Calculated properties

Task: estimate the r2SCAN result for tetragonal Rb2Ag2HfTe4 in No. 132.
Answer: total magnetic moment per atom 0.00 μB/atom

Task: estimate the r²SCAN+rVV10 result for VW6MnZn8Al16 in P2/m.
Answer: compression modulus 153 GPa

Q: What does r²SCAN+U+rVV10 give for monoclinic CuNi2(PO4)2 in No. 14?
A: The cell volume per atom is 10.7 Å3/atom.

Q: What does HSE06 give for rhombohedral PtSb2(PO4)2(P2O7)2 in No. 148?
A: The calculated Eg (direct) is 2.63 eV and the calculated SOC-corrected band gap is 2.61 eV.

Q: What does a fit to the RPA's screening (on r²SCAN's bands) give for orthorhombic Ba2CdAs2 in No. 72?
A: The range-separation parameter of the model dielectric function is 1.16 Å⁻¹.

Q: What does r2SCAN give for Ni2Rh3Pt3 in Im-3m?
A: The total magnetic moment per atom is 0.50 μB/atom.

Q: What does PBEsol give for Sc3CO2 in C2/c?
A: The compression modulus is 184 GPa.

Task: estimate the G₀W₀@r²SCAN result for monoclinic LiHgZn3InS6 in No. 6 (start: r²SCAN, carriers: electrons).
Answer: electron effective mass m* from single-shot GW along the axis of smallest mass 0.19 m_e, me* (G0W0, heaviest direction) 0.22 m_e, assured G0W0 electron DOS effective mass 0.20 m_e, electron Fermi-surface complexity factor from one-shot GW 1 and assured n-type complexity factor calculated with G0W0 1

Task: estimate the r²SCAN+rVV10 result for ZnInGaO4 in P2/m.
Answer: total magnetic moment per atom 0.00 μB/atom

Q: What does r2SCAN give for the (10-11) facet of hexagonal scandium orthoaluminate in No. 194?
A: The surface energy γ is 1.62 J/m².

Task: estimate the r2SCAN result for the (001) surface of Ta5Re2Pd in P4/mmm.
Answer: surface energy γ 3.00 J/m²

Q: What does r2SCAN give for triclinic RbAuSn15Te15 in No. 1?
A: The cell volume per atom is 32.9 Å3/atom.